## 3C-SiC (F-43m, No. 216), neutral H interstitial (H<sub>i</sub>), 54-atom cell
GGA-PBE results
max. displacement of host atoms: 0.147 Å

## wurtzite AlAs (P63mc), neutral As interstitial, 48-atom cell
GGA-PBE results
max. displacement of host atoms: 1.357 Å

## Hf2ZrNbO8 (Amm2), neutral Nb interstitial, 24-atom cell
GGA-PBEsol results
max. displacement of host atoms: 0.272 Å

## MgY (P-6m2), neutral C interstitial, 24-atom cell
r²SCAN results
remark: doubtful: the cells may differ in a second way, such as a distortion that only some of them made, so their differences needn't come from the stated change
max. displacement of host atoms: 1.698 Å

## TaN (P-3m1, No. 164), neutral O interstitial (O<sub>i</sub>), 36-atom cell
r²SCAN results
max. displacement of host atoms: 0.852 Å

## rutile RhO<sub>2</sub>, neutral H interstitial (H<sub>i</sub>), 24-atom cell
GGA-PBEsol results
max. displacement of host atoms: 0.328 Å

## 2H-WTe<sub>2</sub> (P6<sub>3</sub>/mmc, No. 194), neutral Te self-interstitial (Te<sub>i</sub>), 24-atom cell
rev-vdW-DF2 results
max. displacement of host atoms: 0.425 Å

## Si<sub>2</sub>CGe (P3m1, No. 156), neutral Si vacancy (V<sub>Si</sub>) (site 4 of 6), 36-atom cell
GGA-PBEsol results
max. displacement of host atoms: 0.471 Å

## Mg3ZnN (R-3m), neutral C interstitial, 40-atom cell
GGA-PBE results
max. displacement of host atoms: 0.117 Å

## trigonal Te (P3121), neutral O interstitial, 27-atom cell
PBE+D3(BJ) results
max. displacement of host atoms: 0.417 Å

## CdB4Sn (Pmmm), neutral N interstitial, 24-atom cell
r²SCAN results
max. displacement of host atoms: 0.272 Å

## HfSSe (P3m1, No. 156), neutral S self-interstitial (S<sub>i</sub>), 27-atom cell
PBE+D3(BJ) results
max. displacement of host atoms: 1.054 Å